Compound  Space group  System  Method  Remark  Result
intermetallic TiW2Ru  Immm, #71  -  DFT (LDA)  -  DOS near E_F (about ±0.2 eV) 0.631 states/eV per atom; mean magnitude of the group velocity on the Fermi surface 5.185 10⁵ m/s
intermetallic LaY2Ga  P4/mmm, #123  -  DFT-PBEsol  -  DOS near E_F (about ±0.2 eV) 0.956 states/eV per atom; mean magnitude of the group velocity on the Fermi surface 3.133 10⁵ m/s; polycrystalline shear modulus in the Voigt-Reuss-Hill approximation 29.09 GPa; E_Hill 71.21 GPa; elastic stiffness c11 83.49 GPa; elastic stiffness c12 18.61 GPa
intermetallic MgLaAg2  R-3m, #166  -  DFT (r2SCAN)  -  DOS near E_F (about ±0.2 eV) 0.771 states/eV per atom; mean magnitude of the group velocity on the Fermi surface 4.665 10⁵ m/s; polycrystalline shear modulus in the Voigt-Reuss-Hill approximation 21.21 GPa; E_Hill 56.51 GPa; elastic stiffness c11 94.31 GPa; elastic stiffness c12 46.04 GPa
intermetallic CaMgAgGa  F-43m, #216  -  MS0  -  DOS near E_F (about ±0.2 eV) 0.453 states/eV per atom; mean magnitude of the group velocity on the Fermi surface 8.149 10⁵ m/s
FeB-type HfSi  Pnma, #62  pressure: 5 GPa  r2SCAN-L  -  DOS near E_F (about ±0.2 eV) 0.213 states/eV per atom
intermetallic La2MnSn  R3m, #160  -  PBEsol+SOC  not the ground state  DOS near E_F (about ±0.2 eV) 1.348 states/eV per atom; maximum atom-resolved spin moment 3.407 Bohr magnetons; magnitude of the largest atomic orbital magnetic moment 0.037 Bohr magnetons
rutile VO2  -  -  DFT-PBEsol  -  DOS near E_F (about ±0.2 eV) 0.507 states/eV per atom; electron spin polarization in an energy window around E_F 81.71 %; maximum atom-resolved spin moment 0.861 Bohr magnetons
intermetallic Nb5Mo3  P4/mmm, #123  -2% (100) biaxial strain  r2SCAN+D3(BJ)-ATM  -  DOS near E_F (about ±0.2 eV) 0.718 states/eV per atom; E(ε) − E(0) 18.33 meV atom⁻¹; average in-plane normal stress (+ tensile, − compressive) -8.720 GPa
Cu2Al3  P-3m1  +2% uniaxial strain along [11-20]  TM  -  DOS near E_F (about ±0.2 eV) 0.247 states/eV per atom; E(ε) − E(0) 1.762 meV atom⁻¹; σ_uniaxial (tensile > 0) 2.515 GPa
Zr2Mo  C2/m  on the lattice of Ti2Mo  DFT-PBEsol  -  DOS near E_F (about ±0.2 eV) 1.150 states/eV per atom; mean magnitude of the group velocity on the Fermi surface 4.584 10⁵ m/s; direction-averaged ω_p 7.580 eV; product of resistivity and electron mean free path, averaged over directions 5.072 10⁻¹⁶ Ω m²
Y2PtAg  Fm-3m  -  hybrid DFT (HSE06)  -  DOS near E_F (about ±0.2 eV) 0.472 states/eV per atom; mean magnitude of the group velocity on the Fermi surface 7.699 10⁵ m/s
Ga  Cmcm, #63  -  DFT (LDA)  -  DOS near E_F (about ±0.2 eV) 0.337 states/eV per atom; mean magnitude of the group velocity on the Fermi surface 14.42 10⁵ m/s
intermetallic ScAlSn  I4/mmm, #139  -  DFT (r2SCAN)  -  DOS near E_F (about ±0.2 eV) 0.417 states/eV per atom; direction-averaged ω_p 3.631 eV; intraband plasma frequency ω_p (E ∥ ab) 3.536 eV; free-carrier plasma energy in the c direction 3.814 eV; product of resistivity and electron mean free path, averaged over directions 19.68 10⁻¹⁶ Ω m²; basal-plane ρλ 21.30 10⁻¹⁶ Ω m²
ZrNiCu  I4mm  on the lattice of TiNiCu  DFT (r2SCAN)  -  DOS near E_F (about ±0.2 eV) 0.401 states/eV per atom; mean magnitude of the group velocity on the Fermi surface 5.062 10⁵ m/s
intermetallic Sr2Pd  I4/mcm, #140  -  DFT (LDA)  -  DOS near E_F (about ±0.2 eV) 0.482 states/eV per atom
intermetallic TiRh3  Pm-3m, #221  -  DFT-PBEsol  -  DOS near E_F (about ±0.2 eV) 0.905 states/eV per atom; mean magnitude of the group velocity on the Fermi surface 4.110 10⁵ m/s
intermetallic TaRhRu2  I-4m2, #119  -  MS1  -  DOS near E_F (about ±0.2 eV) 0.837 states/eV per atom; mean magnitude of the group velocity on the Fermi surface 4.388 10⁵ m/s
zirconium niobium antimonide Zr2NbSb  Ama2, #40  -  DFT (LDA)  -  DOS near E_F (about ±0.2 eV) 1.361 states/eV per atom
niobium gold boride NbAuB  P-62m, #189  -  DFT (r2SCAN)  -  DOS near E_F (about ±0.2 eV) 0.715 states/eV per atom
intermetallic SrZn4  I4/mmm, #139  -  HSE12  -  DOS near E_F (about ±0.2 eV) 0.302 states/eV per atom
intermetallic VRuPtAu  Pmmm, #47  -  DFT (r2SCAN)  doubtful  DOS near E_F (about ±0.2 eV) 0.754 states/eV per atom; mean magnitude of the group velocity on the Fermi surface 3.287 10⁵ m/s; electron spin polarization in an energy window around E_F 72.85 %; maximum atom-resolved spin moment 1.679 Bohr magnetons
intermetallic LaNiBi  P6_3/mmc, #194  -  hybrid DFT (HSE06)  -  DOS near E_F (about ±0.2 eV) 0.325 states/eV per atom; polycrystalline shear modulus in the Voigt-Reuss-Hill approximation 28.78 GPa; E_Hill 76.95 GPa; elastic stiffness c11 127.3 GPa; elastic stiffness c12 89.99 GPa; elastic stiffness c13 49.97 GPa
nickel copper telluride NiCuTe  F-43m, #216  -2% (001) biaxial strain  HISS+SOC  -  DOS near E_F (about ±0.2 eV) 0.358 states/eV per atom; mean magnitude of the group velocity on the Fermi surface 8.173 10⁵ m/s; E(ε) − E(0) 3.099 meV atom⁻¹; average in-plane normal stress (+ tensile, − compressive) -1.539 GPa
intermetallic LaTi2In3  P4/mmm, #123  in the unit cell of LaSc2In3  rMS-RPBEl  -  DOS near E_F (about ±0.2 eV) 1.015 states/eV per atom; electron spin polarization in an energy window around E_F 21.28 %; maximum atom-resolved spin moment 1.009 Bohr magnetons